Compound	System	Theory	Shortest bond from adsorbate F to surface Pt [Å]
atomic F adsorbed on Pt(111), with a quarter layer of O in fcc hollows (2×2)	coverage of 0.94 nm⁻²	rev-vdW-DF2	1.98